First-principles data

Formula & Space group & Method & Result \\
\hline
Au1 Bi1 Sn2 & R3m, #160 & r²SCAN+rVV10 & nearest neighbours (Au–Sn) 2.81 Å; nearest neighbours (Sn–Bi) 3.15 Å \\
Cu2 Pd1 Zn6 & P$\bar{6}$2m, #189 & r2SCAN meta-GGA & nearest neighbours (Cu–Zn) 2.51 Å; nearest neighbours (Pd–Zn) 2.61 Å \\
Al3 Ba2 Mg1 Zn4 & P$\bar{4}$m2, #115 & r2SCAN meta-GGA & nearest neighbours (Zn–Al) 2.66 Å; nearest neighbours (Mg–Zn) 2.73 Å; nearest neighbours (Ba–Al) 3.51 Å \\
Ba8 Ga2 In1 & C2/m, #12 & r2SCAN meta-GGA & nearest neighbours (Ba–Ga) 3.32 Å; nearest neighbours (Ba–In) 3.65 Å \\
ErTiGe & P4/nmm & r2SCAN meta-GGA & nearest neighbours (Ti–Ge) 2.75 Å; nearest neighbours (Er–Ge) 2.94 Å \\
Ag1 Pu1 S3 Sr1 & Cmcm, #63 & r2SCAN meta-GGA & nearest neighbours (Ag–S) 2.50 Å; nearest neighbours (Pu–S) 2.84 Å; nearest neighbours (Sr–S) 2.98 Å \\
As1 Cu1 Li2 O4 & Pmn2$_{1}$, #31 & r2SCAN meta-GGA & nearest neighbours (As–O) 1.69 Å; nearest neighbours (Li–O) 1.94 Å; nearest neighbours (Cu–O) 2.00 Å \\
Nb4AuInC2 & P-6m2 & r2SCAN meta-GGA & nearest neighbours (Nb–C) 2.18 Å; nearest neighbours (Nb–Au) 2.89 Å; nearest neighbours (Nb–In) 3.04 Å \\
Ag1 Br1 Se1 Sr1 & R$\bar{3}$m, #166 & r²SCAN+rVV10 & nearest neighbours (Ag–Se) 2.73 Å; nearest neighbours (Sr–Br) 3.03 Å \\
SrPtGeO6 & P-31c & r2SCAN meta-GGA & nearest neighbours (Ge–O) 1.89 Å; nearest neighbours (Pt–O) 1.95 Å; nearest neighbours (Sr–O) 2.52 Å \\
Al4 Co2 Ni1 Pd1 & R$\bar{3}$m, #166 & r2SCAN meta-GGA & nearest neighbours (Co–Al) 2.46 Å; nearest neighbours (Ni–Al) 2.46 Å; nearest neighbours (Pd–Al) 2.55 Å \\
H1 S1 Tb1 & P$\bar{6}$m2, #187 & r2SCAN meta-GGA & nearest neighbours (Tb–H) 2.17 Å; nearest neighbours (Tb–S) 2.87 Å \\
Ge2 O6 Sn1 Zn1 & C2/c, #15 & r2SCAN meta-GGA & nearest neighbours (Ge–O) 1.73 Å; nearest neighbours (Zn–O) 1.94 Å; nearest neighbours (Sn–O) 2.13 Å \\
Ca4PdGe3 & Pmm2 & r2SCAN meta-GGA & nearest neighbours (Pd–Ge) 2.47 Å; nearest neighbours (Ge–Ge) 2.60 Å; nearest neighbours (Ca–Ge) 3.07 Å \\
Cu1 Li5 O11 P3 & P$\bar{1}$, #2 & r²SCAN+U & nearest neighbours (P–O) 1.51 Å; nearest neighbours (Li–O) 1.88 Å; nearest neighbours (Cu–O) 1.91 Å \\
In5 Mg4 Sn1 & P4/mmm, #123 & r2SCAN meta-GGA & nearest neighbours (Mg–In) 3.15 Å; nearest neighbours (Sn–Sn) 3.24 Å \\